Calculated properties

[PBEsol on r2SCAN geometries] Pd2Si [P-62m], Bi on Si's site, the lowest of the inequivalent sites, rich limits set by the pure elements or spontaneous vacancies, ignoring other compounds (remark: not checked against measurements): solution energy of Bi under Pd-rich conditions, relative to bulk Bi = -0.39 eV, solution energy of Bi under Si-rich conditions, relative to bulk Bi = 1.91 eV
[DFT-r2SCAN] Ti5Si3 (pentatitanium trisilicide) [P6_3/mcm], N interstitial, ground-state configuration, N adjacent to 6 Ti, N2 gas as the N reservoir (remark: not checked against measurements): heat of solution without zero-point correction = -3.88 eV, E_sol (with ZPE) = -3.88 eV
[PBEsol on r2SCAN geometries] V2N (divanadium nitride) [P-31m], Rh interstitial (remark: not checked against measurements): dissolution energy of Rh, referenced to bulk Rh = 4.50 eV
[RPBE on rescaled r2SCAN geometries] RhAl (rhodium aluminide) [Pm-3m], S at a vacancy trap on the Rh sublattice, S coordinated by 8 Al and 5 Rh, vacancy formation energy included, S referenced to S2 gas and removed Rh to elemental Rh (remark: not checked against measurements): heat of solution without zero-point correction = 3.19 eV, solution energy including r2SCAN zero-point energy = 3.20 eV
[r2SCAN on r2SCAN+rVV10 geometries] amorphous SiBCN with 8 at.% H (Si28B24N54C8H10 model), one NO molecule, deepest energy well in a single cell, centered 3.01 Å from the closest atom of the undisturbed matrix, with a closest contact of 2.44 Å between N and H (remark: not checked against measurements; the glass is a bond-switching model; the search can miss sites where the gas takes an electron or reacts; for the intact gas, which may also react with the glass): E(host + dissolved gas) − E(host) − E(free gas) = -0.22 eV
[DFT-r2SCAN] TiRu [Pm-3m], O interstitial, O absorbed from O2 gas into its preferred site, coordinated to 2 Ru and 4 Ti (remark: not checked against measurements): heat of solution without zero-point correction = -1.57 eV, E_sol (with ZPE) = -1.53 eV
[RPBE on r2SCAN geometries] VN (vanadium(III) nitride) [P-6m2], substitutional Pt on the N site (remark: not checked against measurements; may not be converged with the cell's size): defect formation energy of dissolved Pt, chemical potentials set by bulk Pt and N2 = 8.84 eV
[HSE06 on r2SCAN geometries] extra Ir atom in borophosphosilicate glass with 3 B and 2 P per 14 Si, q = +3, E_F = E_g/2 above the VBM, average of the lowest-energy sites of all cells (remark: not checked against measurements; the glass is a bond-switching model): E_sol vs. isolated Ir atom = 2.90 eV
[PBEsol on r2SCAN geometries] TiSi2 (titanium disilicide) [Fddd], Ir interstitial (remark: not checked against measurements): dissolution energy of Ir, referenced to bulk Ir = 2.00 eV
[RPBE on r2SCAN geometries] Mo2C (molybdenum hemicarbide) [Pbcn], substitutional K on the Mo site, rich limits from the elemental reference phases or the onset of spontaneous vacancy formation, neglecting secondary compound phases (remark: not checked against measurements): solution energy of K under Mo-rich conditions, relative to bulk K = 6.08 eV, solution energy of K under C-rich conditions, relative to bulk K = 5.81 eV
[RPBE on r2SCAN geometries] TiSi (titanium monosilicide) [Pnma], substitutional La on the Si site, rich limits from the elemental reference phases or the onset of spontaneous vacancy formation, neglecting secondary compound phases (remark: not checked against measurements): solution energy of La under Ti-rich conditions, relative to bulk La = 3.46 eV, solution energy of La under Si-rich conditions, relative to bulk La = 4.94 eV
[PBEsol on rescaled r2SCAN geometries] TaSi2 (tantalum disilicide) [P6_222], O at a vacancy trap on the Ta sublattice, O neighboring 3 Si, incl. Ta vacancy formation, μ_O from H2O with H2 as product, μ_Ta from pure Ta (remark: not checked against measurements): heat of solution without zero-point correction = 4.04 eV, solution energy including r2SCAN zero-point energy = 3.82 eV
[optB86b-vdW on r2SCAN geometries] HfC (hafnium(IV) carbide) [Fm-3m], substitutional Pd on the C site, rich limits from the elemental reference phases or the onset of spontaneous vacancy formation, neglecting secondary compound phases (remark: not checked against measurements): solution energy of Pd under Hf-rich conditions, relative to bulk Pd = 2.61 eV, solution energy of Pd under C-rich conditions, relative to bulk Pd = 4.02 eV
[r2SCAN+rVV10 on rescaled r2SCAN geometries] Os (osmium) [P6_3/mmc], N interstitial, lowest-energy site, N coordinated by 4 Os, N from NH3 with H2 released (remark: the same calculation in r2SCAN missed its lab check on heats of solution): heat of solution without zero-point correction = 4.20 eV, solution energy including r2SCAN zero-point energy = 3.83 eV
[DD-PBE0 on r2SCAN geometries] Ir interstitial in a-Na2Si2O5, q = +2, E_F = E_g/2 above the VBM, average of the lowest-energy sites of all cells (remark: not checked against measurements; a learned potential made the glass; an electronic state is unsure): E_sol vs. isolated Ir atom = -4.30 eV
[HSE06 on r2SCAN geometries] Rh interstitial in a-TiSi2O6, charge state 0, averaged over the lowest-energy site in each cell (remark: not checked against measurements; a learned potential made the glass): E_sol vs. isolated Rh atom = -2.04 eV